Calculated properties

| Crystal | Symmetry | Case | Theory | Remark | Result |
|---|---|---|---|---|---|
| cyclo[CH2CH2CH2CH2CH2CH2]* + * → cyclo[CH2CH2CH2CH2CH2CH]* + H* over Mo(111) | - | - | optB88-vdW//rev-vdW-DF2 | the same calculation in rev-vdW-DF2 missed its lab check | activation barrier relative to the adsorbed reactant 0.64 eV; transition-state energy referenced to the vapour-phase reactant -0.05 eV |
| two H trapped at one O vacancy in amorphous In–Zn–O with an In:Zn cation ratio of 1:3 | - | - | DD-PBE0 | a learned potential made the glass; not checked against measurements; in r2SCAN it would probably ionise first at some sites; a larger cell would probably lower r2SCAN's barrier at most sites | standard deviation σ over sites of the smallest single-jump barrier from two H on metal atoms to molecular H2 in the 0 charge state 0.42 eV |
| quartz (SiO2) | P3221 | interstitial N, charge 0, spin 1/2, about C1 symmetry, nucleus: O with 2 Si at 1.60 to 1.61 Å, 2.65 Å from the atom with the most spin | DD-PBE0 on HSE06 geometries | - | isotropic part of the ¹⁷O hyperfine tensor -5.83 MHz; axial component of the ¹⁷O hyperfine tensor, (A∥ − A_iso)/2 -1.53 MHz; e²qQ/h for ¹⁷O -5.79 MHz; ∫(ρ↑ − ρ↓) dV over the atom's Voronoi cell 0.007 electrons |
| reaction cyclo[CH(SiH)CHCHCHCH]* → cyclo[CH(Si)CHCHCHCH]* + H* on Si-terminated TiSi(210) (axes b < c < a) | - | - | harmonic transition-state theory on RPBE//rev-vdW-DF2 | - | log10(k1/s⁻¹), forward step, T = 200 °C 6.6; log10(k1/s⁻¹), forward step, T = 300 °C 7.8; log10(k1/s⁻¹), forward step, T = 400 °C 8.6; log10 of the backward rate constant in site⁻¹ s⁻¹ at 300 °C and unit coverages 9.9 |
| La-doped wurtzite GaN with La on 8.33% of cation sites | - | relaxed lattice parameters and positions (zero stress), one Ga44La4N48 SQS, no configurational averaging | r2SCAN meta-GGA | the same calculation in r2SCAN+rVV10 missed its lab check | optical dielectric constant normal to the c-axis 5.81; electronic dielectric constant along [0001] 5.94 |
| Ru(0001) (clean) | - | band of the skeletal bend at Mo bonded to five F and three Ru (mixed with the skeletal bend at Ru bonded to F and 9 Ru; Ru-F stretch of F bonded to Mo and Ru; 5 modes per cell) at the reacting site after the step MoF6 → MoF5* + F*, cell covering 1.0 square nanometres | DFT (PBEsol) | not checked against measurements; the product may have lower forms | absolute IR intensity A per cell (E-field perpendicular to the surface) 11 km/mol |
| W | Im-3m | S–vacancy complex, exposed to S2 gas at 1 bar, equilibrium vacancy population, compound formation suppressed | PBEsol on rescaled r2SCAN geometries | not checked against measurements | log10 of the sulfur solubility (atoms per host atom) at 100 °C -20.6; log10 of the sulfur solubility (atoms per host atom) at 400 °C -13.0; log10 of the sulfur solubility (atoms per host atom) at 800 °C -9.4 |
| H-covered Si0.5Ge0.5(001)-2×1, strained to the lattice of Si (−2.0%) | - | reaction SiH2(g) + H* → SiH3* (insertion in a surface bond) at a surface Si atom, 2.36 nm² cell | ωB97M-V//r2SCAN+rVV10 | not checked against measurements; a structure isn't fully relaxed; one random arrangement of the alloy | energy of reaction, from isolated reactants to product -2.68 eV |